DFT results

formula, space group, functional, energy of formation [eV per atom]
monoclinic Ag2GeIn2O6, No. 12, r²SCAN, -1.33